First-principles data

Q: What does MS2 give for Ir7Hg (space group Fm-3m) (-0.5% biaxial strain in the (111) plane)?
A: The DOS near EF (about ±0.2 eV) is 0.988 states/eV per atom, the strain-induced change in total energy is 1.645 meV per atom and the mean in-plane normal stress in the tension-positive convention is -3.582 GPa.

Q: What does AM05 give for CdSSnTe (space group I-4m2)?
A: The DOS near EF (about ±0.2 eV) is 0.196 states/eV per atom.

Q: What does DFT-r2SCAN give for Ag3Rh2 (space group R-3m) (at 4 GPa)?
A: The DOS near EF (about ±0.2 eV) is 0.872 states/eV per atom.

Task: estimate the PBEsol+D3 result for famatinite Cu3S4Sb (space group I-42m) (-0.5% strain applied along the [001] axis).
Answer: DOS near EF (about ±0.2 eV) 0.207 states/eV per atom

Task: estimate the PBEsol+SOC result for Pt3Pd4Cu (space group I4/mmm) (at 15 GPa).
Answer: DOS near EF (about ±0.2 eV) 1.214 states/eV per atom

Task: estimate the PBEsol+SOC result for Pt2Ta (space group Fd-3m) (with the lattice vectors of TaCo2).
Answer: DOS near EF (about ±0.2 eV) 0.716 states/eV per atom

Task: estimate the DFT-r2SCAN result for Ag7Bi3 (space group C2/m).
Answer: DOS near EF (about ±0.2 eV) 0.338 states/eV per atom

Task: estimate the DFT-PBEsol result for CdF6LiRb2 (space group Fm-3m) (+0.5% isotropic strain within the (001) plane).
Answer: DOS near EF (about ±0.2 eV) 0.743 states/eV per atom, strain-induced change in total energy 0.033 meV per atom and mean in-plane normal stress in the tension-positive convention 0.319 GPa